| Compound | Space group | Case | Functional | Remark | Offset ΔQ of the potential energy curve minima for charge states 0 and -1 [amu^½ Å] | ΔR$_{max}$ between charge states 0 and -1 [Å] |
|---|---|---|---|---|---|---|
| monoclinic hafnium oxide | P2$_{1}$/c | F$_\text{i}$-H$_\text{i}$ complex, total spin moment of 0 μB in the 0 charge state and 1 μB in the -1 charge state | HISS | one charge is never the lowest (negative U) | 2.51 | 0.20 |